Simulation summary

When CrTiCN (Cm) (+2.4% shear strain between [001] and [010]) is calculated with PBEsol, the D(E) averaged from about 0.4 eV below to about 0.4 eV above EF is 0.403 states/eV per atom, the highest spin magnetic moment among all atomic sites is 1.716 μ_B, the energy relative to the unstrained structure is 3.137 meV/atom and the τ is 4.675 GPa. When Sn3Si (P3m1) is calculated with PBE, the atomic volume is 32 A^3/atom. When As2PI (R-3m) (at p = 4.5 GPa) is calculated with PBE, the atomic volume is 22 A^3/atom. We ran SevenNet-0 (machine-learned potential) on Ba2TiPbO6 (P4/mmm) and found that its incompressibility is 118 GPa. We ran r²SCAN on Pb2HfZrO6 (I4mm) (+2% (110) biaxial strain, out-of-plane dimension fixed) (remark: doubtful) and found that its harmonic average of the effective mass of holes over crystal directions is 0.633 m₀. When Sc2GeTiO7 (Cm) is calculated with MACE-MPA-0 (machine-learned potential), the E_form is -3.1 eV/atom. We ran PBE+D3(BJ) on InGa2AlTe4 (P3m1) (remark: doubtful: the gap is so narrow that the bands may be inverted) and found that its me* is 0.28 m₀. When In2PAs (P-4m2) (-1% biaxial strain in the (110) plane) is calculated with PBE, the calculated Eg is 0.0 eV.